With GGA-PBE, we obtain for trigonal Co10NiAg in P3m1 a D(E) averaged from about 0.4 eV below to about 0.4 eV above EF of 0.951 states/eV per atom, a near-EF spin polarization of -63.96 % and a maximum local spin moment of 1.729 Bohr magnetons.
With r2SCAN+D3(BJ), we obtain for monoclinic Hf2ZrTaSe8 in P2/m (remark: doubtful) a D(E) averaged from about 0.4 eV below to about 0.4 eV above EF of 0.241 states/eV per atom.